RbBaPS4 [#62] by a fit to the RPA's screening (on r2SCAN's bands) => inverse screening length 1.24 Å⁻¹
NaMo2O2(PO4)(P2O7) [#2] by r2SCAN+U => mass density 3.37 g cm⁻³, E_compound − E_competing phases 6 meV atom⁻¹
BaZrB2O6 [#5] by r2SCAN => bulk modulus B0 152 GPa
RbLu2F7 [#15] by r2SCAN => calculated band gap 7.13 eV
3R-tantalum carbosulfide by PBE => mass density 8.10 g cm⁻³, E_compound − E_competing phases 36 meV atom⁻¹, cohesive energy 6.96 eV/atom, electronic density of states at the Fermi level N(EF) 0.13 per eV per atom
LiCuF6 [#225], NSP calculation by r2SCAN => cell volume per atom 13.3 Å^3/atom
Sn2GeAs2 [#164] by r2SCAN => magnetic moment per atom 0.00 μB/atom
orthorhombic LuFeO3 [Pnma] by r2SCAN+U => maximum altermagnetic spin splitting 0.16 eV, mean altermagnetic band splitting 0.024 eV, E(lowest non-altermagnetic order) − E(lowest altermagnetic order) 25.7 meV per magnetic atom